Calculated properties

Compound	Space group	Method	Result
Sr₂PI	No. 164	PET-OMat-S (machine-learned potential)	bulk elastic modulus 26 GPa
ZrPt₂Cu	No. 139	GGA-PBEsol	elastic stiffness constant C13 174.0 GPa; elastic stiffness constant C33 320.8 GPa; elastic stiffness constant C44 97.89 GPa; isotropic Poisson ratio (VRH) 0.331; polycrystalline longitudinal elastic wave velocity v_l 4.691 km s⁻¹; aggregate shear-wave velocity V_S 2.358 km s⁻¹